First-principles data

We ran r2SCAN on Sc3GeS2 (Immm) and found that its G-modulus is 65.6 GPa, its Young modulus is 160 GPa, its Poisson ratio is 0.22, its density is 3.99 g/cc, its bulk modulus is 94.1 GPa and its A^U is 0.39.
When ZrSc2S3 (P63/mmc) is calculated with r2SCAN, the G-modulus is 65.0 GPa, the Young modulus is 164 GPa, the Poisson ratio is 0.26, the density is 4.33 g/cc, the bulk modulus is 116 GPa and the A^U is 0.26.
When Pt2Mo-type Ni2Mo is calculated with r2SCAN, the G-modulus is 103 GPa, the Young modulus is 272 GPa, the Poisson ratio is 0.32, the density is 9.83 g/cc, the bulk modulus is 257 GPa and the A^U is 1.3.
When Ti3TaGa2N2 (P3m1) is calculated with r2SCAN, the G-modulus is 115 GPa, the Young modulus is 286 GPa, the Poisson ratio is 0.24, the density is 7.80 g/cc, the bulk modulus is 186 GPa and the A^U is 0.09.
We ran r2SCAN+rVV10 on Nb3Se5Cl7 (P21/m) and found that its G-modulus is 12.5 GPa, its Young modulus is 31.0 GPa, its Poisson ratio is 0.24, its density is 4.10 g/cc, its bulk modulus is 16.5 GPa and its A^U is 3.3.
When Cu4Nb5Ge4 (I4/m) is calculated with r2SCAN, the G-modulus is 89.4 GPa, the Young modulus is 230 GPa, the Poisson ratio is 0.29, the density is 8.60 g/cc, the bulk modulus is 181 GPa and the A^U is 0.26.
When ZnAu4Y5 (P4/mmm) is calculated with r2SCAN, the G-modulus is 35.5 GPa, the Young modulus is 93.9 GPa, the Poisson ratio is 0.32, the density is 9.39 g/cc, the bulk modulus is 87.3 GPa and the A^U is 0.05.
We ran r2SCAN+U on GaFeCu2O4 (P-3m1) and found that its G-modulus is 58.9 GPa, its Young modulus is 158 GPa, its Poisson ratio is 0.34, its density is 5.90 g/cc, its bulk modulus is 157 GPa and its A^U is 2.4.
When Zn4NiBa2 (I4/mmm) is calculated with r2SCAN, the G-modulus is 13.6 GPa, the Young modulus is 36.2 GPa, the Poisson ratio is 0.33, the density is 5.23 g/cc, the bulk modulus is 35.7 GPa and the A^U is 6.8.
We ran r2SCAN on Au2Mg2Sb (P4/mbm) and found that its G-modulus is 21.9 GPa, its Young modulus is 60.1 GPa, its Poisson ratio is 0.37, its density is 9.49 g/cc, its bulk modulus is 77.7 GPa and its A^U is 0.85.
We ran r2SCAN on Ti4HfN4 (I4/m) and found that its G-modulus is 139 GPa, its Young modulus is 351 GPa, its Poisson ratio is 0.26, its density is 7.18 g/cc, its bulk modulus is 247 GPa and its A^U is 0.12.
When GaZn2AgSe4 (I-42m) is calculated with r2SCAN, the G-modulus is 23.9 GPa, the Young modulus is 63.5 GPa, the Poisson ratio is 0.33, the density is 5.45 g/cc, the bulk modulus is 61.9 GPa and the A^U is 0.78.
We ran r2SCAN on SrZr4As6O24 (R-3) and found that its G-modulus is 36.3 GPa, its Young modulus is 87.1 GPa, its Poisson ratio is 0.20, its density is 3.80 g/cc, its bulk modulus is 44.6 GPa and its A^U is 0.97.
When RhHfP (Pnma) is calculated with r2SCAN, the G-modulus is 109 GPa, the Young modulus is 281 GPa, the Poisson ratio is 0.29, the density is 11.6 g/cc, the bulk modulus is 219 GPa and the A^U is 0.21.
We ran r2SCAN on NiHfY (P4/nmm) and found that its G-modulus is 36.0 GPa, its Young modulus is 95.5 GPa, its Poisson ratio is 0.32, its density is 8.40 g/cc, its bulk modulus is 91.0 GPa and its A^U is 0.13.
When AgTaS3 (Cmcm) is calculated with r2SCAN, the G-modulus is 38.8 GPa, the Young modulus is 102 GPa, the Poisson ratio is 0.32, the density is 6.86 g/cc, the bulk modulus is 88.1 GPa and the A^U is 3.6. Experimentally, AgTaS3 (phase not stated) has a density of 6.82 g/cm³ (orthorhombic, layered).
When Eu3Ga2 (C2/c) is calculated with r2SCAN, the G-modulus is 15.9 GPa, the Young modulus is 41.2 GPa, the Poisson ratio is 0.30, the density is 6.95 g/cc, the bulk modulus is 33.3 GPa and the A^U is 2.3.
We ran r2SCAN on RhBa2SbO6 (Fm-3m) and found that its G-modulus is 97.9 GPa, its Young modulus is 243 GPa, its Poisson ratio is 0.24, its density is 7.36 g/cc, its bulk modulus is 158 GPa and its A^U is 0.08.
When GaAu4 (Cmmm) is calculated with r2SCAN, the G-modulus is 15.5 GPa, the Young modulus is 44.5 GPa, the Poisson ratio is 0.44, the density is 15.5 g/cc, the bulk modulus is 117 GPa and the A^U is 2.2.
We ran r2SCAN on Zn3Ni2Zr3 (P-62m) and found that its G-modulus is 39.3 GPa, its Young modulus is 107 GPa, its Poisson ratio is 0.36, its density is 7.30 g/cc, its bulk modulus is 124 GPa and its A^U is 0.86.
We ran r2SCAN+U on SrMgNiP2O8 (P-1) and found that its G-modulus is 44.7 GPa, its Young modulus is 114 GPa, its Poisson ratio is 0.27, its density is 3.94 g/cc, its bulk modulus is 72.8 GPa and its A^U is 1.5.
We ran r2SCAN on HfGa2Al8 (Immm) and found that its G-modulus is 38.9 GPa, its Young modulus is 102 GPa, its Poisson ratio is 0.31, its density is 4.62 g/cc, its bulk modulus is 88.1 GPa and its A^U is 0.47.
When rock-salt europium telluride (Fm-3m) is calculated with r2SCAN+rVV10, the G-modulus is 26.6 GPa, the Young modulus is 64.6 GPa, the Poisson ratio is 0.22, the density is 6.74 g/cc, the bulk modulus is 37.8 GPa and the A^U is 1.5. When it is measured, the density is 6.461 g/cm³ and the bulk modulus is 35.7 GPa (77.6 K).
When AlPt4Mg3 (P4/mmm) is calculated with r2SCAN, the G-modulus is 64.0 GPa, the Young modulus is 168 GPa, the Poisson ratio is 0.31, the density is 12 g/cc, the bulk modulus is 148 GPa and the A^U is 0.60.